Simulation summary

* α-cristobalite SiO2(101) slab bearing 4.9 single silanols (≡Si-OH) per square nanometer of surface, band of the antisymmetric Si-O stretch of O bonded to two Si (one mode per cell) at the reacting site after the step O-H* + Si(nPr)Cl3 → O-Si(nPr)Cl2* + HCl, cell covering 1.6 square nanometres: r2SCAN+rVV10 (remark: the product may have lower forms) mean length of the bonds involved in the stretch 1.622 angstrom, Cartesian interatomic force constant along the bond 25.9 eV/Å²
* (110)-oriented silicon with hydrogen surface termination outside the reaction site, band of the antisymmetric Si-H stretch of SiH3 bonded to Si (one mode per cell) at the reacting site after the step Si2H6(g) → Si2H5* + H* (at two bonded surface atoms (bare Si and bare Si)), cell covering 1.3 square nanometres: rev-vdW-DF2 (remark: the product may have lower forms) mean length of the bonds involved in the stretch 1.495 angstrom